First-principles data

r²SCAN+rVV10 predicts that Ti(SCN)2S (P1) has a lowest optical phonon frequency of 89 cm-1, a highest Γ-point phonon frequency including LO–TO splitting of 2165 cm-1, a combined spectral width of the hyperbolic regions of 289 cm-1 and a lowest IR-active phonon frequency of 185 cm-1.